First-principles data

According to RPBE//r2SCAN+rVV10, the reaction N-H* + AlH3(NMe3) → N-AlH2(NMe3)* + H2 (first ligand exchange) on AlN(10-10) with every surface Al capped by one NH2 and every surface N by one H (0.93 nm² surface cell) (remark: not checked against measurements) has an E_ads before reaction (negative = bound) of -0.09 eV and a final-state energy with the by-product desorbed, referenced to the isolated reactants (best site found) of -0.58 eV.